{"formula": "4H-SiC", "sg": "P63mc", "case": "vanadium (V, which isn't a vacancy) on Si's site next to interstitial C, 4H polytype, charge +2, spin 1/2, on the quasi-cubic site of Si, about Cs symmetry, nucleus: V with 5 C at 1.78 to 2.13 Å and 3 Si at 2.47 to 2.56 Å, part of the defect and with the most spin", "xc": "DD-PBE0 on HSE06 geometries", "remark": "not checked against measurements", "⁵¹V quadrupolar coupling constant [MHz]": -10.3}